PBE+U run on Sr2CrRuO6 [R-3] finished: atomic volume = 12.1 A^3/atom
DFT (r2SCAN) run on Mn2FeNbO6 (manganese iron niobium oxide) [R3, No. 146] finished: computed bandgap energy = 1.11 eV
hybrid DFT (HSE06) run on Rb2HfBr6 (rubidium hafnium bromide) [P-3m1, No. 164] finished: computed bandgap energy = 4.26 eV
DFT (r2SCAN) run on BaAg2GeS4 [I222] finished: formation energy per atom = -0.94 eV atom⁻¹